First-principles data

DFT (PBEsol) gives MgZnSe2 (space group Pmn21) (on the lattice of MgCdSe2) (remark: without LO-TO splitting) a highest zone-center phonon of 249 cm⁻¹.
HSE06+D3(BJ) predicts that AuPS2 (space group Pm) has a computed band gap of 1.48 eV.
r2SCAN meta-GGA gives ScTa3Ag4 (space group I4mm) a volume of 17.9 Å³ per atom.
r2SCAN meta-GGA gives Ga2MgO4 (space group Cmcm) a highest zone-centre vibration of the computed cell of 720.1 cm⁻¹.
r2SCAN+rVV10 gives Hg2Cd4Se2TeS3 (space group C2) a volume of 27.8 Å³ per atom.
r2SCAN meta-GGA gives HfGe3O8 (space group P2/m) a volume of 10.1 Å³ per atom.
revPBE0 gives GaO (space group Imm2) (+0.5% uniaxial strain along [010]) a computed band gap of 3.56 eV.
HSE06 hybrid DFT gives Ga2InAg3O6 (space group C2/m) a mean distance from In to its 6 nearest neighbours of 2.161 Å and a mean distance from Ga to its 6 nearest neighbours of 2.009 Å.